DFT results

Formula  Symmetry  Theory  Result
tetragonal In3AgZr4  I4/mmm  r2SCAN meta-GGA  density of states at the Fermi level 0.84 per eV per atom
V2WGe6  C222  r2SCAN meta-GGA  product of resistivity and electron mean free path along the least favourable axis 55.4 ×10⁻¹⁶ Ω m²
orthorhombic GaAg3Ba  Fmm2  r2SCAN meta-GGA  number of 4p electrons per gallium atom in filled states 2.9; occupied Ga 4p band center relative to the Fermi level -2.15 eV
monoclinic RuMgNd2O6  P21/c  r2SCAN meta-GGA  Curie temperature excluding 4f moments 35 K; T_MF (4f moments excluded) 45 K; Weiss constant θ without 4f-electron moments 45 K; bandwidth of the spin-wave dispersion 16 meV; spin-wave exchange stiffness D 57 meV Å²; exchange stiffness coefficient 0.38 pJ/m
SrCa(O2)2  C2/m  r2SCAN meta-GGA  elastic stiffness C44 47.1 GPa; elastic stiffness C55 30.6 GPa; elastic stiffness C66 46.5 GPa; elastic stiffness C15 1.0 GPa; elastic stiffness C25 10.4 GPa; elastic stiffness C35 0.3 GPa
Fe2Pd3Pt2  C2/m  HSE06 hybrid DFT  theoretical band-gap energy 0.00 eV
tetragonal Ag2Pd5Mn  I4/mmm  r2SCAN meta-GGA  CIELAB lightness L* 81; CIE a* 3; b* (CIELAB color) 1; C* 3
rhombohedral Np3CrRb3Se8  R-3m  r2SCAN+rVV10  density of states at the Fermi level 0.18 per eV per atom
cubic SnHfEuRaO6  F-43m  HSE06 hybrid DFT  theoretical band-gap energy 3.13 eV
orthorhombic AuGd  Cmcm  r2SCAN meta-GGA  hyperbolic bandwidth 0.00 eV; average interband dielectric loss factor ε″ over the 800–2500 nm band 43
monoclinic AuLaBaTe3  P21/m  r2SCAN+rVV10  theoretical lowest direct bandgap 0.77 eV; theoretical band gap in the presence of spin-orbit coupling 0.64 eV
PuBi2  Cmcm  r2SCAN+rVV10  Drude plasma frequency 3.12 eV; rms electron group velocity at E_F 3.57 ×10⁵ m/s; ρ_0λ product 22.1 ×10⁻¹⁶ Ω m²; min. plasma freq. 1.18 eV; maximum plasma energy ħω_p 3.94 eV; resistivity–mean free path product along the best axis 13.9 ×10⁻¹⁶ Ω m²
C4H12N14O2  P21/c  r2SCAN+rVV10 shifted to the HSE06 gap  energy at which direct absorption first reaches 1 per micrometre 4.62 eV; theoretical excess of the optical onset over the energy gap 0.18 eV; energy at which direct absorption first reaches 10 per micrometre 4.62 eV; 589 nm absorption coefficient due to k-conserving transitions 0.00 per μm; ideal solar cell efficiency for a 0.5 μm thick absorber with direct absorption only 0.0 %
Ti5Mo4Pd  P4/mmm  r2SCAN meta-GGA  enthalpy of formation -0.17 eV per atom
Sr2AgGeSi2  Fmmm  r2SCAN meta-GGA  average interband dielectric loss factor ε″ over the 800–2500 nm band 12
monoclinic Rh2Nb5Ta5  C2/m  r2SCAN meta-GGA  principal EFG component V_zz at the Rh site -3.27 ×10²¹ V/m²; Rh quadrupolar asymmetry parameter η_Q 0.50